Simulation summary

[r2SCAN + SOC] V2WO8 in Cm, electrons as charge carriers: thermoelectric power at 600 K and a carrier density of 1e+18 cm⁻³ = -695 uV/K, thermoelectric power at 600 K and a carrier density of 1e+19 cm⁻³ = -497 uV/K, thermoelectric power at 600 K and a carrier density of 1e+20 cm⁻³ = -301 uV/K, thermoelectric power at 600 K and a carrier density of 1e+21 cm⁻³ = -115 uV/K
[r2SCAN + SOC] Li8PtO6 in R-3, valence-band holes (remark: The holes are so heavy that they may hop rather than move in bands, which the calculation assumes): thermoelectric power at 300 K and a carrier density of 1e+18 cm⁻³ = 794 uV/K, thermoelectric power at 300 K and a carrier density of 1e+19 cm⁻³ = 596 uV/K, thermoelectric power at 300 K and a carrier density of 1e+20 cm⁻³ = 397 uV/K, thermoelectric power at 300 K and a carrier density of 1e+21 cm⁻³ = 199 uV/K
[r2SCAN+rVV10] Sr5CaTe6 in C2/m, temp. 300 K: 100 × F_cubic/F_harmonic at classical thermal displacements = 20, percent of heat-carrying phonon scattering due to four-phonon processes = 12
[r2SCAN+rVV10] C6H4LiNO3 in C2/c: mean phonon frequency ⟨ω⟩ for Li atoms = 419 cm^-1, mean phonon frequency ⟨ω⟩ for C atoms = 880 cm^-1, mean phonon frequency ⟨ω⟩ for O atoms = 478 cm^-1, mean phonon frequency ⟨ω⟩ for N atoms = 860 cm^-1, mean phonon frequency ⟨ω⟩ for H atoms = 1671 cm^-1
[r2SCAN + SOC] Sm2(CN2)3 in C2/m, electrons as charge carriers: largest ratio of power factor to scattering time at 300 K = 15 ×10¹⁰ W/(m K² s), largest ratio of power factor to scattering time at 600 K = 28 ×10¹⁰ W/(m K² s), largest ratio of power factor to scattering time at 900 K = 40 ×10¹⁰ W/(m K² s)
[r2SCAN + SOC] Ca2Sb in I4/mmm, holes (remark: The undoped crystal's own electrons and holes change the coefficient by 10 μV/K or more up to 10²⁰ per cm³ at 300 K, up to 10²¹ at 600 K and up to 10²¹ at 900 K, and the second set's often at heavier doping and lower temperature too. Those values, of which some even have their sign reversed, hang on the gap, and on giving electrons and holes the same relaxation time. r2SCAN usually makes a gap too narrow. HSE06 gives these bands a gap of 0.43 eV): largest ratio of power factor to scattering time at 300 K = 12 ×10¹⁰ W/(m K² s), largest ratio of power factor to scattering time at 600 K = 12 ×10¹⁰ W/(m K² s), largest ratio of power factor to scattering time at 900 K = 6.4 ×10¹⁰ W/(m K² s)
[r2SCAN+U] Co3(C2O4)(SeO3)2 in C2/m: energy above the ground-state hull = 102 meV per atom, mass per unit volume = 4.12 g/cc
[r2SCAN + SOC] Mg6SeS5 in C2/m, electrons as charge carriers: thermoelectric power at 900 K and a carrier density of 1e+18 cm⁻³ = -601 uV/K, thermoelectric power at 900 K and a carrier density of 1e+19 cm⁻³ = -404 uV/K, thermoelectric power at 900 K and a carrier density of 1e+20 cm⁻³ = -214 uV/K, thermoelectric power at 900 K and a carrier density of 1e+21 cm⁻³ = -71 uV/K
[r2SCAN+U and HSE06] NiMn2SnO6 in P1 (remark: signs depend on the cell's orientation): piezoelectric strain coefficient d21 = 0.9 pC/N, piezoelectric strain coefficient d22 = -1.1 pC/N, piezoelectric strain coefficient d23 = 1.0 pC/N, piezoelectric strain coefficient d24 = -3.3 pC/N, piezoelectric strain coefficient d25 = -0.7 pC/N, piezoelectric strain coefficient d26 = -4.4 pC/N
[r2SCAN+rVV10 and r2SCAN] ordered AgInSe0.5S1.5 in C2: peak electromechanical coupling k² of the shear thickness mode = 7.9 %, maximum effective transverse piezoelectric coefficient e31,f = 0.46 C/m², maximum piezoelectric energy-harvesting figure of merit (FOM) = 2.3 GPa
[r2SCAN+U] ZnNiPtO4 in Imma: one-dimensional r.m.s. amplitude of vibration of zinc atoms at 0 K = 0.041 Å, one-dimensional r.m.s. amplitude of vibration of nickel atoms at 0 K = 0.038 Å, one-dimensional r.m.s. amplitude of vibration of platinum atoms at 0 K = 0.025 Å, one-dimensional r.m.s. amplitude of vibration of oxygen atoms at 0 K = 0.050 Å
[DFT-r2SCAN] cation-ordered rock-salt Li3NbO4 (remark: signs depend on the cell's orientation): electrooptic constant r41 = -1.08 pm/V
[DFT-r2SCAN] BaTaSbO6 in P-31c: highest longitudinal-optic (LO) polar mode frequency = 690 cm^-1
[r2SCAN+U] FeCrO3 in R-3: mean phonon frequency ⟨ω⟩ for Fe atoms = 245 cm^-1, mean phonon frequency ⟨ω⟩ for Cr atoms = 320 cm^-1, mean phonon frequency ⟨ω⟩ for O atoms = 465 cm^-1
[DFT-r2SCAN] TiW3 in Fm-3m: mean linear expansion coefficient α at 1000 K = 5.9 ppm/K, mean linear expansion coefficient α at 1300 K = 6.0 ppm/K
[DFT-r2SCAN] Ba(N3)Cl in P21/m, at 300 K: κph ∥ a = 2.3 W/m-K, κL along b = 1.8 W/m-K, phonon thermal conductivity parallel to c = 1.5 W/m-K